DFT results

- Zr₃Pt₃BeSi₂ (P-62m), ISPIN = 1: r2SCAN meta-GGA ΔEf -1.12 eV atom⁻¹
- MoTcF6 (P4/mmm): r²SCAN+U magnetization M 0.00 μB per atom